Relaxed structures from a DFT study of interstitial H near the interface of amorphous HfO2 on monolayer MoS2

They can include metastable forms and reference structures, such as a clean host or a free molecule. Learned potentials proposed many of the starting structures, and made any amorphous part.

A periodic cell (H9Hf46Mo16O96S32, net moment 1 μB), relaxed in HSE06+D3(BJ):
199
Lattice="12.6898 0 0 0 10.9897 0 0 0 19.6023" pbc="T T T"
S 5.911 4.074 1.542
S 1.166 6.814 1.535
S 7.504 6.835 1.548
S 2.751 9.586 1.539
S 12.265 9.583 1.549
S 1.155 1.329 1.562
S 4.32 1.331 1.552
S 7.5 1.335 1.555
S 10.679 1.342 1.601
S 2.734 4.066 1.561
S 9.104 4.076 1.571
S 12.268 4.069 1.559
S 4.317 6.837 1.553
S 10.678 6.81 1.557
S 5.91 9.584 1.57
S 9.069 9.594 1.611
Mo 2.738 0.419 3.091
Mo 5.905 0.421 3.092
Mo 9.069 0.436 3.115
Mo 12.274 0.408 3.102
Mo 1.16 3.154 3.103
Mo 4.329 3.162 3.083
Mo 7.494 3.171 3.08
Mo 10.683 3.183 3.115
Mo 2.745 5.906 3.077
Mo 5.912 5.91 3.069
Mo 9.08 5.913 3.087
Mo 12.277 5.907 3.08
Mo 1.171 8.645 3.063
Mo 7.472 8.649 3.097
Mo 10.69 8.643 3.079
Mo 4.325 8.665 3.085
S 1.157 1.319 4.629
S 4.325 1.335 4.623
S 10.672 1.336 4.639
S 7.474 1.352 4.632
S 2.76 4.084 4.622
S 5.913 4.089 4.606
S 9.074 4.092 4.628
S 12.28 4.102 4.629
S 1.178 6.824 4.609
S 4.334 6.825 4.604
S 7.489 6.821 4.613
S 10.677 6.818 4.607
S 9.084 9.545 4.593
S 12.287 9.545 4.591
S 2.739 9.565 4.613
S 5.901 9.578 4.635
H 9.019 10.146 6.65
H 11.355 7.475 6.832
H 8.992 3.423 7.093
O 2.516 2.094 7.205
O 11.926 10.727 7.242
O 12.059 2.615 7.332
O 12.179 7.568 7.32
O 9.18 10.789 7.348
H 6.322 5.457 7.425
Hf 10.725 1.234 7.488
O 1.621 4.811 7.598
O 6.752 6.315 7.557
O 3.661 6.649 7.664
O 5.362 3.92 7.806
O 4.334 9.856 7.803
O 8.946 2.857 7.88
O 1.928 9.845 7.934
O 5.212 1.136 8.246
Hf 3.127 0.581 8.287
Hf 1.049 2.904 8.295
Hf 3.62 4.754 8.271
O 11.04 5.064 8.301
Hf 12.678 9.343 8.35
Hf 0.13 5.878 8.527
O 7.6 9.013 8.482
Hf 6.631 2.633 8.637
Hf 3.264 8.29 8.583
Hf 6.015 10.256 8.814
O 1.304 7.582 9.027
O 7.534 0.702 9.249
Hf 7.249 7.082 9.239
O 1.087 1.174 9.274
O 10.473 0.762 9.406
O 9.15 6.472 9.42
O 10.753 8.875 9.397
Hf 9.149 10.086 9.384
O 5.338 8.127 9.533
O 2.987 3.235 9.577
O 7.537 4.42 9.558
Hf 9.662 4.452 9.562
O 0.563 4.298 9.833
O 3.779 5.534 10.174
O 3.199 0.224 10.299
O 0.457 9.778 10.312
O 12.258 6.584 10.441
O 6.008 2.571 10.515
O 11.141 3.229 10.559
O 3.091 8.337 10.692
O 5.825 10.593 10.753
Hf 10.274 7.383 10.927
O 8.507 8.564 10.851
O 8.587 2.666 11.02
Hf 1.208 0.564 11.147
O 6.53 6.248 11.064
Hf 0.902 8.025 11.126
Hf 4.66 7.03 11.215
Hf 10.342 1.605 11.286
O 10.311 5.376 11.346
O 8.929 10.95 11.313
Hf 7.15 1.084 11.399
Hf 3.053 3.982 11.449
Hf 6.921 4.185 11.543
Hf 12.257 4.7 11.591
Hf 4.082 10.241 11.826
O 1.58 5.356 11.94
O 1.853 2.31 12.089
O 11.689 8.314 12.119
O 12.082 0.8 12.178
O 4.981 4.211 12.306
O 2.109 10.257 12.436
O 5.231 8.621 12.468
Hf 8.331 9.331 12.746
O 4.596 0.689 13.004
O 8.267 4.711 13.05
O 9.353 7.431 13
O 1.598 7.882 12.955
O 6.94 2.451 13.05
O 3.826 6.517 13.055
O 7.174 10.891 13.155
O 9.87 1.749 13.277
O 12.381 3.619 13.353
O 12.264 6.188 13.591
O 9.996 9.847 13.585
O 2.87 4.019 13.687
Hf 1.881 6.067 13.912
Hf 11.239 0.389 14.092
Hf 1.379 2.616 14.106
Hf 11.156 7.98 14.071
O 6.115 5.982 14.171
Hf 8.614 3.057 14.288
Hf 5.031 7.717 14.275
Hf 1.681 9.458 14.311
Hf 5.961 0.961 14.392
Hf 4.736 4.484 14.418
Hf 8.14 6.335 14.388
O 7.236 8.356 14.368
O 12.352 9.636 14.479
O 1.753 0.545 14.641
O 3.638 9.151 14.789
O 4.843 2.533 15.142
Hf 11.667 4.873 15.119
O 10.072 6.255 15.155
O 12.489 1.756 15.32
O 1.027 4.601 15.298
O 1.51 7.543 15.281
O 10.289 3.368 15.417
O 3.571 5.897 15.406
O 7.93 4.616 15.534
O 7.563 1.86 15.561
O 5.735 10.402 15.645
O 10.171 0.672 15.729
O 10.236 8.797 15.991
O 2.288 2.576 16.082
O 12.094 6.707 16.291
O 5.307 7.849 16.294
O 7.986 7.093 16.543
Hf 7.031 8.969 16.488
O 5.395 4.582 16.564
O 1.714 9.67 16.615
Hf 1.287 0.707 16.668
Hf 3.945 9.555 16.798
Hf 11.272 2.198 16.963
Hf 4.26 2.417 17.082
O 11.919 4.178 17.114
Hf 10.31 7.152 17.154
Hf 1.104 7.679 17.183
O 8.066 10.531 17.238
O 3.35 0.539 17.276
Hf 1.3 3.973 17.254
Hf 7.295 5.156 17.34
Hf 10.177 10.405 17.296
O 12.067 0.086 17.371
Hf 3.936 5.951 17.407
Hf 7.733 1.63 17.531
O 3.176 7.904 17.728
O 1.798 5.886 17.772
O 5.809 1.577 17.944
O 0.538 2.218 17.936
O 3.335 3.973 17.991
O 9.764 1.401 18.107
O 5.664 9.461 18.094
O 7.809 3.495 18.152
O 9.257 5.699 18.216
O 12.054 7.982 18.314
O 9.571 8.676 18.421
O 5.749 6.135 18.495
H 5.859 10.294 18.537
H 9.602 4.98 18.752
H 11.959 8.48 19.132
H 5.878 6.808 19.168
H 9.255 8.654 19.329

A periodic cell (H8Hf46Mo16O96S32), relaxed in r2SCAN+rVV10:
198
Lattice="12.6898 0 0 0 10.9897 0 0 0 19.6023" pbc="T T T"
S 1.286 1.499 1.531
S 4.443 1.505 1.524
S 7.621 1.5 1.508
S 10.809 1.509 1.545
S 2.861 4.237 1.545
S 6.034 4.235 1.511
S 9.23 4.222 1.52
S 12.398 4.228 1.524
S 1.292 6.983 1.498
S 4.437 7.005 1.526
S 7.622 6.994 1.48
S 10.816 6.973 1.475
S 2.881 9.757 1.503
S 6.03 9.762 1.525
S 9.209 9.788 1.512
S 12.404 9.756 1.472
Mo 9.213 6.079 3.036
Mo 1.292 8.82 3.041
Mo 7.622 8.825 3.043
Mo 10.815 8.818 3.012
Mo 2.865 0.585 3.087
Mo 6.037 0.591 3.08
Mo 9.203 0.595 3.08
Mo 12.393 0.568 3.078
Mo 1.283 3.322 3.104
Mo 4.457 3.33 3.087
Mo 7.626 3.332 3.066
Mo 10.81 3.337 3.1
Mo 2.872 6.077 3.08
Mo 6.043 6.081 3.054
Mo 12.396 6.074 3.059
Mo 4.455 8.833 3.075
S 1.267 1.476 4.642
S 4.454 1.498 4.647
S 7.615 1.51 4.64
S 10.787 1.484 4.646
S 6.051 4.262 4.622
S 9.205 4.268 4.627
S 12.391 4.268 4.648
S 1.288 6.999 4.621
S 4.469 6.997 4.625
S 7.633 7 4.597
S 10.788 6.998 4.578
S 2.861 9.73 4.628
S 6.052 9.738 4.632
S 9.225 9.704 4.563
S 12.395 9.701 4.582
S 2.884 4.25 4.655
H 9.014 10.118 6.671
H 11.256 7.431 6.952
H 9.014 3.399 7.142
O 2.503 2.041 7.216
O 12.064 2.573 7.323
O 11.892 10.664 7.255
H 6.298 5.41 7.403
O 12.132 7.507 7.351
O 9.147 10.788 7.352
Hf 10.72 1.197 7.539
O 6.724 6.276 7.527
O 1.591 4.755 7.599
O 3.644 6.599 7.623
O 5.33 3.858 7.776
O 4.308 9.788 7.797
O 8.947 2.801 7.908
O 1.901 9.776 7.941
O 5.176 1.077 8.247
Hf 3.103 0.513 8.303
Hf 1.037 2.845 8.329
Hf 3.593 4.704 8.258
O 11.011 4.976 8.323
Hf 12.654 9.284 8.384
Hf 0.097 5.81 8.548
O 7.575 8.956 8.461
Hf 6.596 2.577 8.644
Hf 3.246 8.216 8.601
Hf 5.984 10.191 8.822
O 1.29 7.505 9.036
O 7.503 0.657 9.242
Hf 7.215 7.017 9.237
O 1.037 1.099 9.28
O 10.469 0.706 9.437
O 9.124 6.415 9.409
O 10.712 8.83 9.397
Hf 9.109 10.043 9.392
O 7.483 4.389 9.55
O 5.306 8.068 9.538
O 2.973 3.178 9.576
Hf 9.615 4.383 9.594
O 0.57 4.242 9.875
O 3.718 5.517 10.149
O 3.167 0.169 10.306
O 0.436 9.698 10.338
O 12.202 6.529 10.436
O 5.96 2.523 10.513
O 11.123 3.168 10.569
O 3.061 8.284 10.722
O 8.452 8.515 10.834
O 5.792 10.543 10.758
Hf 10.226 7.332 10.929
O 8.561 2.635 11.008
O 6.505 6.205 11.077
Hf 1.16 0.511 11.175
Hf 4.627 6.968 11.247
Hf 0.879 7.934 11.153
Hf 10.316 1.548 11.32
O 8.886 10.909 11.307
Hf 7.109 1.041 11.405
Hf 2.97 3.969 11.442
O 10.263 5.32 11.368
Hf 6.869 4.144 11.553
Hf 12.208 4.646 11.621
Hf 4.038 10.18 11.841
O 1.515 5.382 11.952
O 1.798 2.284 12.079
O 11.648 8.251 12.118
O 12.049 0.744 12.199
O 4.914 4.196 12.284
O 5.22 8.575 12.474
O 2.071 10.221 12.462
Hf 8.273 9.277 12.738
O 4.55 0.637 13.011
O 6.889 2.412 13.043
O 8.221 4.669 13.049
O 9.295 7.373 12.985
O 1.54 7.857 13.002
O 3.766 6.49 13.076
O 7.132 10.847 13.155
O 9.812 1.681 13.304
O 12.321 3.563 13.36
O 9.951 9.813 13.535
O 2.806 3.998 13.678
O 12.216 6.142 13.66
Hf 1.795 6.042 13.963
Hf 1.34 2.573 14.126
Hf 11.075 7.932 14.058
Hf 11.18 0.345 14.153
O 6.059 5.925 14.18
Hf 8.567 3.006 14.302
Hf 4.987 7.676 14.291
Hf 5.918 0.907 14.403
Hf 4.668 4.444 14.429
Hf 8.093 6.28 14.404
O 7.195 8.295 14.364
Hf 1.618 9.435 14.355
O 12.276 9.585 14.521
O 1.743 0.523 14.645
O 3.58 9.087 14.797
O 4.824 2.493 15.131
O 10.03 6.176 15.15
Hf 11.593 4.768 15.187
O 12.467 1.73 15.338
O 0.968 4.539 15.313
O 1.369 7.514 15.342
O 3.49 5.855 15.431
O 7.573 1.735 15.541
O 10.215 3.254 15.468
O 7.858 4.545 15.532
O 5.718 10.334 15.636
O 10.193 0.503 15.835
O 10.027 8.688 15.897
O 2.302 2.57 16.089
O 5.251 7.786 16.313
O 12.04 6.47 16.466
Hf 7.026 8.917 16.459
O 5.329 4.503 16.584
O 7.901 7.009 16.571
O 1.691 9.656 16.609
Hf 1.323 0.701 16.697
Hf 3.9 9.493 16.816
Hf 11.263 2.058 17.044
Hf 4.28 2.417 17.096
O 11.877 4.038 17.163
Hf 10.261 7.109 17.156
Hf 0.907 7.694 17.232
O 3.374 0.507 17.289
Hf 1.27 3.951 17.282
Hf 7.248 5.053 17.35
O 8.124 10.358 17.328
O 12.133 0.117 17.409
Hf 3.851 5.954 17.426
Hf 10.36 10.132 17.392
Hf 7.797 1.473 17.51
O 1.707 5.877 17.841
O 3.1 7.891 17.778
O 5.843 1.506 17.903
O 11.793 8.481 17.862
O 0.605 2.185 18.011
O 3.307 3.956 18.036
O 7.82 3.372 18.113
O 5.653 9.395 18.098
O 9.787 1.251 18.204
O 9.234 5.582 18.167
O 5.701 6.097 18.503
H 5.858 10.252 18.504
H 9.632 4.806 18.579
O 9.495 8.493 18.588
H 8.574 8.545 18.862
H 5.854 6.922 18.981

A periodic cell (H17Hf92Mo32O192S64, charge +1), relaxed in HSE06+D3(BJ):
397
Lattice="12.6898 10.9897 0 -12.6898 10.9897 0 0 0 19.6023" pbc="T T T"
S -5.135 6.88 1.549
S 1.224 6.859 1.549
S 7.557 6.871 1.529
S -9.875 9.633 1.549
S -0.366 9.627 1.548
S 2.807 9.629 1.547
S 9.151 9.644 1.548
S 7.553 12.371 1.541
S -6.723 15.104 1.548
S -1.946 17.848 1.522
S 1.225 17.855 1.538
S -0.35 20.622 1.521
S 1.219 1.377 1.563
S -3.53 4.119 1.564
S -0.361 4.118 1.563
S 2.794 4.113 1.575
S -1.955 6.855 1.556
S 4.371 6.876 1.559
S -6.723 9.628 1.579
S 5.963 9.631 1.563
S -3.563 9.651 1.596
S -8.311 12.366 1.564
S -5.134 12.364 1.561
S -1.956 12.372 1.594
S 1.213 12.363 1.57
S 4.373 12.368 1.559
S 10.746 12.38 1.576
S -3.528 15.1 1.56
S -0.361 15.098 1.559
S 2.793 15.102 1.575
S 5.964 15.111 1.551
S 4.371 17.875 1.575
Mo -1.937 19.688 3.046
Mo -0.362 0.451 3.094
Mo -1.948 3.22 3.111
Mo 1.214 3.201 3.115
Mo -6.719 5.957 3.086
Mo -3.551 5.958 3.086
Mo -0.362 5.953 3.092
Mo 2.804 5.952 3.097
Mo 5.974 5.958 3.072
Mo -8.307 8.71 3.105
Mo -5.147 8.7 3.101
Mo -1.951 8.695 3.076
Mo 1.224 8.694 3.076
Mo 4.386 8.706 3.091
Mo 7.553 8.7 3.067
Mo -0.366 11.442 3.107
Mo 2.796 11.449 3.104
Mo -9.894 11.453 3.105
Mo -6.723 11.456 3.107
Mo -3.558 11.464 3.12
Mo 5.968 11.456 3.091
Mo 9.138 11.462 3.086
Mo -8.301 14.196 3.1
Mo -5.133 14.203 3.085
Mo -1.948 14.21 3.115
Mo 1.214 14.19 3.116
Mo 4.387 14.195 3.099
Mo 7.556 14.201 3.08
Mo -0.362 16.944 3.075
Mo 2.8 16.942 3.095
Mo -3.545 16.95 3.066
Mo 1.223 19.689 3.067
S 1.203 1.359 4.638
S -3.554 4.133 4.63
S -0.363 4.142 4.642
S 2.815 4.125 4.643
S -5.136 6.868 4.625
S -1.966 6.868 4.613
S 1.228 6.872 4.629
S 4.401 6.871 4.621
S 7.562 6.878 4.603
S -9.901 9.612 4.631
S -3.543 9.591 4.604
S -0.355 9.589 4.603
S 2.799 9.607 4.629
S 5.981 9.616 4.627
S 9.155 9.592 4.568
S -8.308 12.369 4.643
S -5.15 12.386 4.645
S -1.964 12.368 4.648
S 1.208 12.35 4.643
S 4.388 12.364 4.638
S 7.55 12.374 4.625
S 10.722 12.36 4.63
S -6.711 15.128 4.619
S -3.552 15.137 4.626
S -0.362 15.139 4.638
S 2.813 15.116 4.643
S 5.978 15.118 4.621
S -1.962 17.866 4.588
S 1.219 17.864 4.618
S 4.39 17.858 4.63
S -0.359 20.58 4.589
S -6.722 9.621 4.651
H -3.661 10.097 6.698
H 9.019 10.156 6.663
H -1.42 18.436 6.928
H -1.422 7.45 6.95
H -3.689 3.434 7.141
H -3.682 14.375 7.12
O 11.889 10.696 7.245
O -10.204 13.024 7.196
O 2.482 13.058 7.224
O -0.629 2.597 7.312
O -0.551 7.539 7.348
O -0.802 10.676 7.255
O 9.151 10.821 7.343
O -0.648 13.563 7.341
O -0.554 18.526 7.335
O -3.541 10.767 7.376
H 6.289 16.431 7.436
O -5.951 6.293 7.546
Hf -1.984 12.185 7.547
Hf 10.723 12.215 7.534
H -6.377 16.42 7.46
O 1.605 4.788 7.604
O 6.728 6.3 7.565
O 1.584 15.768 7.613
O 3.637 6.644 7.656
O 3.625 17.606 7.654
O -8.385 9.809 7.813
O 4.301 9.839 7.817
O -7.354 14.879 7.805
O 5.325 14.894 7.809
O -10.793 9.803 7.935
O -3.741 13.788 7.888
O 8.941 13.84 7.91
O 1.897 9.815 7.954
Hf 1.044 2.876 8.304
Hf 3.605 4.751 8.281
O -1.68 5.033 8.326
Hf -9.593 11.523 8.3
Hf 3.089 11.543 8.316
O -7.509 12.077 8.251
O 5.17 12.117 8.26
Hf 1.019 13.864 8.33
Hf 3.583 15.717 8.294
O -1.686 16.021 8.31
Hf -0.038 9.309 8.393
Hf -0.043 20.303 8.368
O -5.116 8.966 8.515
O 7.561 9.023 8.46
Hf 0.102 5.843 8.553
Hf -9.455 8.246 8.601
Hf 3.24 8.267 8.615
Hf 0.094 16.836 8.55
Hf -6.098 13.577 8.651
Hf 6.593 13.612 8.667
Hf -6.708 10.206 8.84
Hf 5.977 10.257 8.831
O 1.279 7.551 9.045
O 1.274 18.539 9.037
Hf 7.212 7.101 9.244
O 7.498 11.696 9.246
O 1.043 1.142 9.277
Hf -5.474 7.023 9.261
O -5.188 11.646 9.269
O 1.062 12.129 9.301
O -3.565 6.452 9.446
O -1.965 8.844 9.426
Hf -3.574 10.043 9.424
Hf 9.106 10.089 9.388
O -2.227 11.702 9.447
O 10.463 11.731 9.433
O -3.59 17.427 9.421
O -1.988 19.849 9.382
O -7.391 8.082 9.548
O 2.965 3.212 9.562
Hf -3.065 4.43 9.597
O 5.307 8.117 9.554
O 2.947 14.207 9.603
O -5.174 15.335 9.558
Hf -3.06 15.406 9.581
O 7.49 15.418 9.575
O 0.547 4.266 9.85
O 0.527 15.263 9.86
O 3.745 5.523 10.175
O 3.73 16.513 10.188
O 0.444 9.741 10.348
O -9.54 11.181 10.308
O 3.182 11.181 10.321
O 0.419 20.728 10.322
O -0.471 17.555 10.446
O -0.468 6.553 10.455
O -6.723 13.517 10.523
O 5.965 13.556 10.535
O -1.579 3.206 10.574
O -1.586 14.187 10.583
O 3.067 8.298 10.726
O 3.049 19.298 10.714
O 8.456 8.557 10.823
O -6.917 10.556 10.77
O 5.811 10.589 10.771
O -4.21 8.532 10.892
Hf -2.464 18.353 10.905
O 6.504 6.214 11.046
Hf -2.445 7.354 10.971
O 8.554 13.66 11.029
O -6.201 6.231 11.097
O -4.134 13.604 11.051
Hf 0.877 18.979 11.148
Hf 0.874 7.978 11.158
Hf -11.535 11.529 11.161
Hf 1.193 11.523 11.184
Hf -8.071 7.004 11.25
Hf 4.635 6.998 11.255
O -3.788 10.914 11.342
O 8.879 10.949 11.302
Hf -2.373 12.557 11.324
Hf 10.305 12.579 11.316
O -2.414 16.347 11.347
Hf 3.008 3.96 11.444
O -2.411 5.347 11.379
Hf -5.577 12.031 11.415
Hf 7.112 12.074 11.431
Hf 2.997 14.969 11.48
Hf -5.805 15.136 11.542
Hf -0.462 4.676 11.612
Hf 6.874 15.166 11.575
Hf -0.478 15.666 11.621
Hf -8.67 10.211 11.844
O 1.557 5.357 11.943
Hf 4.077 10.218 11.857
O 1.522 16.349 11.968
O 1.81 2.293 12.081
O -1.026 8.28 12.146
O 1.826 13.282 12.115
O -1.041 19.272 12.109
O -0.647 0.783 12.191
O -0.623 11.753 12.207
O -7.751 15.197 12.292
O 4.928 15.194 12.33
O -7.53 8.597 12.505
O 5.254 8.605 12.463
O -10.646 10.229 12.453
O 2.109 10.244 12.471
Hf 8.276 9.311 12.736
Hf -4.375 9.303 12.787
O -3.364 7.404 13.048
O 1.563 7.867 12.986
O -8.158 11.649 13.016
O 4.6 11.645 13.037
O -4.454 15.641 13.034
O -3.394 18.398 12.954
O 1.534 18.858 13.001
O -4.479 4.723 13.076
O 3.816 6.53 13.105
O -5.806 13.401 13.057
O 6.908 13.44 13.063
O 3.759 17.483 13.078
O -5.563 10.851 13.163
O 7.163 10.892 13.182
O -2.839 12.677 13.307
O 9.818 12.72 13.303
O -0.351 3.587 13.356
O -0.349 14.579 13.371
O 9.965 9.848 13.507
O -0.463 6.145 13.589
O -2.706 9.809 13.619
O -0.472 17.156 13.641
O 2.843 3.997 13.673
O 2.809 15.007 13.713
Hf 1.875 6.046 13.927
Hf 1.788 17.053 13.962
Hf -1.628 18.96 14.018
Hf 1.346 2.594 14.112
Hf -1.537 7.934 14.116
Hf -1.457 11.329 14.126
Hf 11.184 11.372 14.122
Hf 1.345 13.585 14.141
O 6.081 5.946 14.173
O -6.639 5.972 14.214
Hf -7.75 7.69 14.306
Hf 5.088 7.737 14.304
Hf 1.694 9.441 14.344
Hf -4.114 13.983 14.287
Hf 8.573 14.057 14.308
Hf 4.707 4.45 14.42
Hf -4.602 6.331 14.43
O -5.509 8.336 14.397
O 7.23 8.32 14.359
Hf -6.785 11.913 14.393
Hf 5.954 11.922 14.447
Hf 4.67 15.466 14.449
Hf -4.587 17.268 14.37
Hf 1.587 20.438 14.351
O -0.334 9.594 14.509
O -0.444 20.593 14.538
O -10.995 11.52 14.644
O 1.747 11.52 14.671
O -9.157 9.101 14.828
O 3.667 9.154 14.803
Hf -1.057 4.824 15.121
O -7.876 13.492 15.147
O -2.646 17.213 15.106
O -2.665 6.201 15.197
O 4.819 13.511 15.155
Hf -1.088 15.806 15.163
O -0.226 1.781 15.333
O 0.996 4.581 15.287
O 1.563 7.518 15.301
O -0.223 12.703 15.348
O 0.964 15.555 15.331
O -2.45 3.328 15.443
O 3.538 5.806 15.448
O -2.45 14.292 15.441
O 3.481 16.904 15.426
O 1.329 18.527 15.351
O -4.812 15.516 15.505
O -4.828 4.613 15.567
O -7.028 10.367 15.642
O -5.149 12.755 15.557
O 7.553 12.85 15.569
O 5.792 10.374 15.705
O -2.539 11.59 15.765
O 10.205 11.567 15.802
O 9.885 8.758 15.88
O -2.466 8.744 16.014
O 2.277 2.574 16.082
O 2.265 13.564 16.115
O -0.602 6.738 16.226
O -7.494 7.817 16.345
O 5.364 7.854 16.305
O 7.911 6.928 16.454
Hf -5.767 8.952 16.491
O -0.7 17.515 16.458
O -4.776 7.104 16.599
Hf 7.186 8.922 16.558
O 1.743 9.65 16.638
O -11.076 9.681 16.619
O -7.323 15.492 16.601
O 5.298 15.552 16.597
Hf -11.438 11.716 16.688
Hf 1.311 11.675 16.701
Hf -8.87 9.515 16.837
Hf 4.026 9.54 16.811
Hf -1.449 2.156 17.016
Hf -1.436 13.108 16.993
O -0.799 4.187 17.121
Hf -8.452 13.385 17.093
Hf 4.252 13.448 17.106
Hf -2.514 18.137 17.097
Hf 1.277 3.975 17.249
Hf -2.372 7.1 17.165
Hf 1.129 7.675 17.184
O 8.115 10.595 17.214
O -0.83 15.065 17.153
Hf 0.818 18.715 17.226
Hf 10.264 10.233 17.336
Hf -2.51 10.331 17.33
O -4.642 10.406 17.328
O -9.387 11.513 17.307
O 3.378 11.522 17.284
Hf 1.239 14.955 17.293
Hf -5.421 16.059 17.319
Hf -5.479 5.149 17.365
Hf 3.926 5.905 17.423
O -0.623 11.014 17.401
O 12.066 11.166 17.412
Hf 3.796 16.989 17.429
Hf -4.97 12.536 17.524
Hf 7.754 12.608 17.539
O 3.213 7.878 17.731
O 1.787 5.877 17.802
O 1.64 16.903 17.815
O 3.021 18.91 17.792
O -6.899 12.511 17.948
O -1.086 19.493 17.892
O 0.542 2.252 17.979
O 3.31 3.941 18.028
O 5.81 12.601 17.951
O 0.533 13.159 17.976
O 3.257 14.995 18.028
O 5.755 9.393 18.134
O -7.129 9.479 18.116
O -2.949 12.301 18.144
O -4.875 14.396 18.14
O -3.486 5.691 18.23
O 8.947 8.527 18.233
O 9.761 12.387 18.17
O 7.775 14.501 18.183
O -3.467 16.636 18.206
O -0.626 7.906 18.314
O -7.051 6.14 18.521
O 5.757 6.116 18.501
H -6.945 10.357 18.473
O -2.984 8.612 18.561
H 5.963 10.216 18.586
H -3.154 4.909 18.677
H -3.063 15.891 18.655
H 5.904 6.954 18.947
H -3.816 8.572 19.03
H -6.919 6.907 19.082
H -0.775 8.38 19.137
H 8.785 8.453 19.174
